{"formula": "SiHN(C(CH3)(NCH(CH3)2))(CH(CH3)2) on Co(0001)", "xc": "rev-vdW-DF2", "minimum adsorbate–surface N–Co distance [angstrom]": 2.08, "minimum adsorbate–surface Si–Co distance [angstrom]": 2.18, "minimum adsorbate–surface H–Co distance [angstrom]": 1.62, "largest C-C bond length inside the adsorbate [angstrom]": 1.53, "d_max(C-N) within the adsorbate [angstrom]": 1.49, "adsorbate N–Si bond length [angstrom]": 1.76}
{"formula": "Me-amd adsorbed on Al/Co-terminated CoAl(110)", "case": "Me-amd: N,N'-dimethylacetamidinate", "xc": "rev-vdW-DF2", "minimum adsorbate–surface N–Co distance [angstrom]": 1.93, "d_max(C-N) within the adsorbate [angstrom]": 1.47, "d_C–C of the adsorbed species [angstrom]": 1.51}
{"formula": "SiCl3N(C(CH3)(NCH3))(CH3) adsorbed on Co/Si-terminated CoSi(100)", "xc": "rev-vdW-DF2", "remark": "a lower, chelated state may have been missed", "minimum adsorbate–surface N–Co distance [angstrom]": 2.01, "minimum adsorbate–surface Cl–Co distance [angstrom]": 2.43, "d_max(C-N) within the adsorbate [angstrom]": 1.49, "d_C–C of the adsorbed species [angstrom]": 1.50, "adsorbate N–Si bond length [angstrom]": 1.73, "d_max(Si-Cl) within the adsorbate [angstrom]": 2.08}